Calculated properties

| Crystal | Symmetry | Case | Theory | Remark | net magnetic moment of the simulation cell (spin only) [μB] | Largest on-site spin moment [μB] |
|---|---|---|---|---|---|---|
| Ga$_{2}$Al$_{2}$SiO$_{8}$ | C2/m | neutral $\mathrm{V_{Al}}$ center, 26-atom simulation cell | r2SCAN | - | 3 | 0.441 |
| w-AlN | - | neutral $\mathrm{N_{i}}$ center, 48-atom simulation cell | PBE | - | 1 | 0.378 |
| ordered In$_{0.75}$Ga$_{0.25}$Te | P3m1 | $\mathrm{Cd_{In}}$ center (site 2 of 3), 16.7% Cd doping | r2SCAN+D3(BJ) | doubtful | 0.139 | 0.025 |
| ordered Sn$_{0.5}$Si$_{0.5}$O$_{2}$ | C222$_{1}$ | $\mathrm{Ga_{Sn}}$ center, site fraction 1/4 | PBEsol | - | 1 | 0.118 |
| Pb$_{3}$ZrTi$_{2}$O$_{9}$ | P4mm | neutral $\mathrm{V_{O}}$ center (site 6 of 6), 30-atom simulation cell | PBE | doubtful | 0.128 | 0.026 |
| zincblende AlP | - | neutral $\mathrm{V_{Al}}$ center, 32-atom simulation cell | PBE | doubtful: the moment doesn't fit the electron count, so bands are partly filled on this k-mesh | 1.891 | 0.102 |
| Zr$_{3}$GeO$_{8}$ | I$\bar{4}$2m | vanadium dopant on a Zr site (4-fold site), 16.7% V doping | PBEsol | - | 1 | 0.915 |
| M'-YTaO$_{4}$ | P2/c | $\mathrm{N_{O}}$ center (3-fold site), 3.12% N doping | LDA | - | 1 | 0.640 |
| ordered KTa$_{0.5}$Nb$_{0.5}$O$_{3}$ | Fm$\bar{3}$m | neutral $\mathrm{V_{K}}$ center, 40-atom simulation cell | PBE | doubtful | 0.006 | 0.000 |
| perovskite RbMnF$_{3}$ | Pm$\bar{3}$m | neutral $\mathrm{V_{Rb}}$ center, 30-atom simulation cell | PBE | doubtful | 0.004 | 4.048 |
| ordered Rb$_{0.5}$K$_{0.5}$Br$_{0.5}$I$_{0.5}$ | R3m | $\mathrm{Se_{Br}}$ center, site fraction 1/7 | LDA | - | 1 | 0.452 |
| InGaAlP$_{3}$ | Cm | neutral $\mathrm{V_{Al}}$ center, 36-atom simulation cell | RPBE | doubtful: the moment doesn't fit the electron count, so bands are partly filled on this k-mesh | 1.251 | 0.107 |
| GaTe | - | neutral Te-on-Ga antisite (site 3 of 3) in a sheet, 36-atom cell | PBE | - | 1 | 0.166 |
| Al$_{3}$P$_{2}$As | P3m1 | $\mathrm{Ti_{Al}}$ center (next to 4 P), site fraction 1/12 | PBE | - | 1 | 0.629 |
| Ga6Al2TeSe7 | P3m1 | Si substituting for Al (site 2 of 2), 16.7% Si | LDA | doubtful | 0.343 | 0.078 |
| 1:2 ordered perovskite Ba$_{3}$MgNb$_{2}$O$_{9}$ | - | $\mathrm{Ti_{Nb}}$ center, 25% Ti doping | r2SCAN | doubtful: the cells may be in different spin or electronic states, so their differences needn't come from the stated change | 0.947 | 0.127 |